Computed values

* gaseous InMe2(NHMe)⁺, doublet, cation of: dimethyl(methylamido)indium: ωB97X-D3(BJ) In-C distance (center to ligand) 2.094 Å, In-N distance 2.324 Å, C-In-C angle 159 degrees, C-In-N angle 100 degrees
* gaseous InMe2(SiCl3): PBE0-D3(BJ) In-C distance (centre to ligand) 2.150 Å, In-Si distance (centre to ligand) 2.602 Å, intrinsic atomic orbital charge on the central In 0.78 e, Bader charge on the central In 1.08 e
* gaseous InMe(SH)⁻, singlet, anion of: methyl(sulfanyl)indium: ωB97X-D3(BJ) In-C distance 2.270 Å, In-S distance 2.579 Å, C-In-S angle 91 degrees
* gaseous In(tBu)2⁻, singlet, anion of: bis(tert-butyl)indium: ωB97X-D3(BJ) In-C distance (center to ligand) 2.352 Å, C-In-C angle 102 degrees
* gaseous InEt2(hmds)⁻, doublet, anion of: (bis(trimethylsilyl)amido)diethylindium (INCA-1): ωB97X-D3(BJ) In-C distance (center to ligand) 2.221 Å, In-N distance 2.212 Å, C-In-C angle 118 degrees, C-In-N angle 104 degrees
* gas-phase ligand-exchange reaction In(CH3)3 + SiH2Cl2 → In(CH3)2Cl + SiH2ClCH3: ωB97X-D3(BJ) In-C distance (reacting bond in the first reactant) 2.15 Å, In-C Mayer bond order (reacting bond in the first reactant) 1.03, Hirshfeld charge on the In in the first reactant 0.60 e, Si-Cl distance (reacting bond in the second reactant) 2.04 Å, Si-Cl Mayer bond order (reacting bond in the second reactant) 1.18, Hirshfeld charge on the Si in the second reactant 0.35 e
* gaseous InMe2(NH2): PBE0-D3(BJ) In-C distance (centre to ligand) 2.149 Å, In-N distance (centre to ligand) 2.024 Å, intrinsic atomic orbital charge on the central In 1.03 e, Bader charge on the central In 1.35 e
* gaseous InMe(Me-amd)⁺, singlet, cation of: (N,N'-dimethylacetamidinato)(methyl)indium: ωB97X-D3(BJ) In-C distance (center to ligand) 2.088 Å, In-N distance (center to ligand) 2.112 Å, C-In-N angle 148 degrees, N-In-N angle 63 degrees
* gaseous InMe2(OMe), name: methoxodimethylindium: ωB97X-D3(BJ) In-C distance (center to ligand) 2.126 Å, In-O distance 2.002 Å, C-In-C angle 139 degrees, smallest C-In-O angle 109 degrees, largest C-In-O angle 112 degrees
* gaseous InMe(OMe)2, name: dimethoxo(methyl)indium: ωB97X-D3(BJ) In-C distance (center to ligand) 2.113 Å, In-O distance (center to ligand) 1.984 Å, C-In-O angle 122 degrees, O-In-O angle 115 degrees
* gaseous InMe(NHtBu)⁺, singlet, cation of: (tert-butylamido)(methyl)indium: ωB97X-D3(BJ) In-C distance (center to ligand) 2.070 Å, In-N distance 1.929 Å, C-In-N angle 179 degrees
* gaseous InMe(NHtBu)⁻, singlet, anion of: (tert-butylamido)(methyl)indium: ωB97X-D3(BJ) In-C distance (center to ligand) 2.287 Å, In-N distance 2.155 Å, C-In-N angle 89 degrees
* gaseous InMe2(NEt2): PBE0-D3(BJ) In-C distance (centre to ligand) 2.149 Å, In-N distance (centre to ligand) 2.036 Å, intrinsic atomic orbital charge on the central In 0.96 e, Bader charge on the central In 1.31 e